{"formula": "MgIn2IrO6", "sg": "R3, #146", "xc": "r2SCAN meta-GGA", "electrons per atom (filled shells, O 2p)": 5.0, "band centre from the valence band top (filled shells, O 2p) [eV]": -4.04}
{"formula": "NaPaGeO5", "sg": "C2/c, #15", "xc": "r2SCAN meta-GGA", "mean Bader basin volume (Na) [Å³]": 9.7, "mean Bader basin volume (Pa) [Å³]": 15.7, "mean Bader basin volume (Ge) [Å³]": 8.1, "mean Bader basin volume (O) [Å³]": 17.5}
{"formula": "ScInTe3", "sg": "Cmc2_1, #36", "xc": "r2SCAN+rVV10 shifted to the HSE06 gap", "refractive index at long wavelengths": 3.07, "electronic permittivity": 9.45, "refractive index at 589 nm": 3.87, "birefringence at long wavelengths": 0.325, "birefringence at 589 nm": 0.740, "onset of direct absorption at 1 per μm [eV]": 1.69}
{"formula": "Fr2PdP2", "sg": "Cmcm", "xc": "r2SCAN+rVV10 shifted to the HSE06 gap", "refractive index at long wavelengths": 2.68, "electronic permittivity": 7.20, "refractive index at 589 nm": 3.89, "birefringence at long wavelengths": 0.420, "birefringence at 589 nm": 1.796, "onset of direct absorption at 1 per μm [eV]": 2.07}
{"formula": "C16H16N2S2", "sg": "P-1, #2", "xc": "r2SCAN+rVV10", "hole mass (at 16° from c) [m_e]": 7.7, "hole mass (at 21° from the normal to the bc plane) [m_e]": 11, "hole mass (at 4° from the normal to the ac plane) [m_e]": 34}
{"formula": "GdErAg2S4", "sg": "Cmm2, #35", "xc": "r2SCAN meta-GGA", "nearest neighbours (Ag–S) [Å]": 2.59, "nearest neighbours (Er–S) [Å]": 2.73, "nearest neighbours (Gd–S) [Å]": 2.78}
{"formula": "RbLaW2O8", "sg": "C2/m, #12", "xc": "r2SCAN meta-GGA", "electrons per atom (filled shells, Rb 4p)": 6.0, "band centre from the valence band top (filled shells, Rb 4p) [eV]": -8.30, "electrons per atom (filled shells, La 5d)": 1.0, "band centre from the valence band top (filled shells, La 5d) [eV]": -2.80, "electrons per atom (filled shells, La 4f)": 0.2, "band centre from the valence band top (filled shells, La 4f) [eV]": -1.76}
{"formula": "SrCu2SeS", "sg": "Cmcm, #63", "xc": "r2SCAN meta-GGA", "colour CIELAB (L*)": 65, "colour CIELAB (a*)": -1, "colour CIELAB (b*)": 12, "colour CIELAB (C*)": 12}